Calculated properties

Compound & System & Method & Remark & QTAIM charge of the reacting Si atom in the transition state [e] & QTAIM charge of the reacting O atom in the transition state [e] & QTAIM charge of the reacting Cl atom in the transition state [e] & QTAIM charge of the reacting H atom in the transition state [e] \\
\hline
(101) surface of α-cristobalite SiO$_{2}$ with 4.9 fluorine atoms per square nanometer & etch step (*O)3SiF + HCl(g) → (*O)2SiClF + *OH (HCl breaking the Si-O back bond), simulation box with 1.63 nm² in-plane area & r²SCAN+rVV10 & charges from the smooth valence density & 3.22 & -1.55 & -0.67 & 0.63 \\